formula & symmetry & system & method & remark & average outward breathing displacement of the defect's nearest neighbours [Å] & largest host-atom relaxation distance [Å] \\
\hline
ordered Mg$_{0.625}$Zn$_{0.375}$O & P3m1, #156 & neutral V$_{O}$ center (site 1 of 8), 48 atoms per supercell & r2SCAN & - & -0.096 & 0.172 \\
indium(III) arsenate & I4$_1$/amd, #141 & neutral V$_{In}$ center, 36 atoms per supercell & r2SCAN & - & 0.104 & 1.235 \\
MgZnS2 & I-42d & neutral Zn vacancy, 32-atom cell & r2SCAN & - & 0.167 & 0.172 \\
silicon dioxide & Cmc2$_1$, #36 & neutral V$_{O}$ center (site 1 of 5), 24 atoms per supercell & HSE06 & - & -0.309 & 0.777 \\
CuTi$_4$Si$_4$ & C2/m, #12 & neutral V$_{Ti}$ center (7-fold site), 27 atoms per supercell & r2SCAN & - & -0.046 & 0.096 \\
Pt$_2$IrY$_3$Mg$_3$ & P31m, #157 & neutral V$_{Pt}$ center, 27 atoms per supercell & r2SCAN & - & 0.056 & 0.088 \\
Pt$_2$YLa$_2$ & P4/mbm, #127 & neutral Y$_{Pt}$ center, 30 atoms per supercell & r2SCAN & - & 0.176 & 0.237 \\
GaAg$_2$Mg$_6$ & P$\bar{3}$m1, #164 & neutral V$_{Mg}$ center (next to 3 Ag, 1 Ga and 10 Mg), 36 atoms per supercell & r2SCAN & - & -0.162 & 1.753 \\
CdNiC2O6 & R-3 & neutral Cd vacancy, 40-atom cell & r2SCAN & - & 0.107 & 0.203 \\
NbSeBr3 & P2/c & neutral Br vacancy (site 3 of 3), 40-atom cell & r2SCAN+D3(BJ) & - & 0.284 & 0.323 \\
AuLa$_2$Sb$_4$ & P$\bar{4}$m2, #115 & neutral V$_{Au}$ center, 28 atoms per supercell & r2SCAN & - & -0.447 & 0.487 \\
Sn$_4$GeSi$_9$ & Cm, #8 & neutral V$_{Sn}$ center (site 2 of 4), 42 atoms per supercell & r2SCAN & - & -0.475 & 0.561 \\
Ga3AlAsSb3 & P1 & neutral Sb vacancy (site 2 of 3), 32-atom cell & r2SCAN & - & -0.324 & 0.967 \\
CsAuCdSe2 & C2/m & neutral Se vacancy, 30-atom cell & r2SCAN & - & -0.334 & 0.661 \\
AlInSc$_2$N$_4$ & P4/mmm, #123 & neutral V$_{Sc}$ center, 32 atoms per supercell & r2SCAN & - & 0.088 & 0.234 \\
Al$_2$Co$_9$V & P4/mmm, #123 & neutral Vac$_{Al}$ center, 48 atoms per supercell & r2SCAN & doubtful & -0.055 & 0.059 \\
Al$_3$VZr$_2$ & R$\bar{3}$m, #166 & neutral Vac$_{Al}$ center, 24 atoms per supercell & PBEsol & - & -0.060 & 0.125 \\
TiCoInS$_3$ & P2$_1$/m, #11 & neutral V$_{Co}$ center, 36 atoms per supercell & r2SCAN & - & 0.037 & 0.379 \\
Zn$_4$Cd$_3$O$_7$ & R3m, #160 & neutral Zn$_{Cd}$ center (site 1 of 3), 42 atoms per supercell & r2SCAN & - & -0.189 & 0.227 \\
Pd$_4$La$_3$Ca$_3$ & C2, #5 & neutral V$_{La}$ center (site 1 of 2), 30 atoms per supercell & r2SCAN & - & 0.207 & 0.383 \\
Pt$_3$Mo$_7$W$_2$ & Pm, #6 & neutral Pt$_{W}$ center, 24 atoms per supercell & PBEsol & - & -0.005 & 0.051 \\
Cu$_5$Rh$_4$ & I4/mmm, #139 & neutral V$_{Cu}$ center (next to 4 Cu and 8 Rh), 27 atoms per supercell & r2SCAN & - & -0.021 & 0.025 \\
AlKSiO$_4$ & I$\bar{4}$, #82 & neutral Si$_{Al}$ center, 28 atoms per supercell & r2SCAN & - & -0.123 & 0.189 \\
Al$_8$Fe$_4$Sc & I4/mmm, #139 & neutral Sc$_{Fe}$ center, 26 atoms per supercell & r2SCAN & - & 0.110 & 0.140 \\
MnCsO$_6$At & P312, #149 & neutral V$_{O}$ center, 27 atoms per supercell & r2SCAN & - & 0.160 & 0.580 \\
Nb5Pt4Cu & P4/mmm & neutral Pt-on-Cu antisite, 40-atom cell & r2SCAN & - & 0.023 & 0.042 \\
CuAuRh$_2$Mg$_4$ & R$\bar{3}$m, #166 & neutral V$_{Mg}$ center (14-fold site), 32 atoms per supercell & r2SCAN & - & -0.056 & 0.123 \\
BiMgBaH & P3m1, #156 & neutral V$_{H}$ center, 32 atoms per supercell & r2SCAN & - & -0.032 & 0.075 \\
perovskite strontium ferrate(IV) & - & neutral Fe$_{Sr}$ center, 35 atoms per supercell & r2SCAN & - & -0.026 & 0.196 \\
WTaS$_3$Se & Pm, #6 & neutral V$_{S}$ center (site 2 of 6), 24 atoms per supercell & r2SCAN+D3(BJ) & - & -0.103 & 0.128 \\
MnCs$_3$O$_3$ & P1, #1 & neutral V$_{O}$ center (site 3 of 3), 28 atoms per supercell & HSE06 & - & 0.180 & 0.257 \\
Pb2Cd6Se5Te3 & P1 & neutral Se-on-Pb antisite (next to 4 Se and 1 Te), 32-atom cell & r2SCAN & - & -0.018 & 0.748 \\